Computed values

| Formula | Space group | Case | Theory | Remark | Density of states within about 0.4 eV of the Fermi level [states/eV per atom] |
|---|---|---|---|---|---|
| TiTa5W6 intermetallic | C2/m | neutral O_{i} center, 24-atom host supercell | rSCAN | - | 0.642 |
| YAuSi | P-6m2 | neutral Si-on-Au antisite, 36-atom cell | r²SCAN+SOC | - | 0.459 |
| La3RhPt2Sn3 intermetallic | P31m | - | r²SCAN+SOC | - | 0.383 |
| GaGe2Sb | I-42d | neutral V_{Sb} center, 32-atom host supercell | r²SCAN+D3(BJ) | - | 0.184 |
| ZrIr2Pd intermetallic | P4/mmm | - | HSE06 hybrid DFT | - | 0.502 |
| CaF2-type cobalt disilicide | - | - | r²SCAN+rVV10 | - | 0.297 |
| zirconium aluminum silicide (Zr2AlSi2) | P-1 | Ga_{Al} center, 1 in every 6 substituted | GGA-PBEsol | - | 0.437 |
| Mo2Ta2Si2BC5 | P3m1 | well-separated dopants | r2SCAN meta-GGA | - | 0.450 |
| La8As3P3N | R-3m | S substituting for P, 1 in 6 | GGA-PBEsol | - | 0.589 |
| Cr3Si-type V3Ge | - | Sn_{V} center, 1 in every 24 substituted | GGA-PBEsol | - | 0.990 |
| YB6 | Pm-3m | Pb substituting for Y, 1 in 8 | HSE06 hybrid DFT | - | 0.110 |
| lanthanum yttrium selenide (LaY4Se5) | R-3m | neutral V_{Y} center (site 1 of 2), 30-atom host supercell | r2SCAN meta-GGA | - | 0.443 |
| PdPt7Ge2Si6 | Pm | - | SOGGA | - | 0.269 |
| NbTi5C3N3 | P3m1 | neutral V_{N} center (site 2 of 3), 48-atom host supercell | GGA-PBEsol | - | 0.329 |
| Ga6AlSn intermetallic | P4/mmm | - | SCAN+rVV10 | doubtful | 0.443 |
| scandium phosphide (Sc3P) | Pnma | neutral V_{Sc} center (14-fold site), 32-atom host supercell | HSE06 hybrid DFT | - | 0.613 |